First-principles data

Within r2SCAN, TiSiC2 [P63mc] (remark: doubtful) is found to have a directional harmonic mean hole mass ⟨1/mh*⟩⁻¹ of 1.561 m_0.